First-principles data

| Formula | Space group | Case | Functional | Volume [A^3/atom] |
|---|---|---|---|---|
| Sc4AsSb2Bi | P2/m | -1.2% biaxial strain in the (001) plane | DFT (PBEsol) | 23.4 |